Calculated properties

At the r2SCAN+rVV10 level, TiRuTe (F-43m) shows a formation energy of -0.69 eV/atom. At the r²SCAN level, Na4HgTe2 (P4/mmm) shows a net magnetic moment of 0.00 μB/atom.